DFT results

Within GGA-PBEsol, Y incorporated on the Hf sublattice (site 1 of 2) in BaSr2Hf3O9 (P4/mmm) (1 in 6) (remark: doubtful: the moment doesn't fit the electron count, so bands are partly filled on this k-mesh) is found to have a total spin moment per cell of 0.566 μB and a largest on-site spin moment of 0.082 μB.
Rh incorporated on the Hf sublattice in hexagonal hafnium diboride (1 in 8) was studied in HSE, where its density of states N(E) averaged over approximately EF ± 0.4 eV equals 0.166 states/eV per atom.
Within r²SCAN, Ge incorporated on the Ga sublattice (14-fold site) in MgRu4FeGa2 (P4/mmm) (1 in 8) (remark: not the ground state) is found to have a density of states N(E) averaged over approximately EF ± 0.4 eV of 0.762 states/eV per atom, a spin polarisation near the Fermi level of 22.71 %, a total spin moment per cell of 8.882 μB and a largest on-site spin moment of 2.789 μB.
Cr incorporated on the Co sublattice in Co3NiAs3S5 (R3) (1 in 6) was studied in SevenNet-0 (machine-learned potential), where its substitutional energy equals 0.1 eV.
Within r²SCAN, W2Ru2Cu3Ni (Fmmm) is found to have a density of states N(E) averaged over approximately EF ± 0.4 eV of 0.698 states/eV per atom, a Voigt–Reuss–Hill shear modulus of 67.96 GPa, a Hill-averaged Young's modulus of 187.1 GPa, a Poisson's ratio from the Hill-averaged bulk and shear moduli of 0.376, an aggregate compressional wave velocity VP of 5.119 km s⁻¹ and a S-wave velocity of the polycrystalline material of 2.280 km s⁻¹.
the (100) Ru3Ir surface (Pmmn) (4.3 Å film) was studied in GGA-PBEsol, where its density of states N(E) averaged over approximately EF ± 0.2 eV equals 1.513 states/eV per atom.
Mn4CuAl5 (P4/mmm) was studied in r²SCAN, where its magnetization M equals 1.1 Bohr magnetons per atom.
An isolated sheet of Bi2Te3 (dibismuth tritelluride) (R3m) (2 layers) was studied in r2SCAN+D4, where its IP equals 5.3 eV. In the lab, Bi2Te3 (R-3m) shows an ionisation energy of 5.3 eV (photoemission threshold).
The neutral C vacancy in Mo5Ge3C (P63/mcm) (36-atom cell, from the pure elements) was studied in TM (remark: doubtful: it includes the strain energy of another functional's geometry), where its E_form equals 0.7 eV.
RuCoNi (I4mm) was studied in HSE, where its calculated energy band gap equals 0.0 eV.
Within PET-MAD-S 1.6 (machine-learned potential), RaCd2P2 (P-3m1) is found to have a lowest ω_opt(Γ) (< 0 if imaginary) of 53.42 1/cm.
Within r2SCAN+SOC, the (110) Fr3Bi surface (Fm-3m) (9.9 Å film) (remark: doubtful) is found to have a density of states N(E) averaged over approximately EF ± 0.2 eV of 0.588 states/eV per atom.